Simulation summary

hexagonal BN, O(N)–Si(B) complex, at the measured lattice, charge -1, spin 1/2, about C1 symmetry, nucleus: B with 3 N at 1.43 to 1.46 Å, 2.69 Å from the atom with the most spin | r2SCAN on HSE06 geometries (remark: this charge is never the stable one; in a test radical the isotropic part was over 25% off the all-electron value) | isotropic ¹¹B hyperfine coupling constant 12.7 MHz | axial part b of the boron-11 hyperfine tensor (where A∥ = a + 2b) 0.97 MHz
2H-AlN, B(Al)–V(Al) complex, charge -1, spin 1, about C1 symmetry, nucleus: B with 4 N at 1.59 to 1.66 Å, part of the defect, 1.59 Å from the atom with the most spin | hybrid DFT (HSE06) (remark: in a test radical the isotropic part was over 25% off the all-electron value) | isotropic ¹¹B hyperfine coupling constant -11.8 MHz | axial part b of the boron-11 hyperfine tensor (where A∥ = a + 2b) 1.34 MHz